At the r²SCAN level, a defect pair of interstitial H and a substitutional Cu impurity at the Zn site in wurtzite ZnO (charge 0, Cs symmetry, local vibrational mode: the 2nd highest of 4, a bend or wag of H across its bond to O) shows a harmonic isotopic shift on replacing ¹⁶O with ¹⁸O at a site 0.99 Å from the defect's H of -2.3 cm^-1.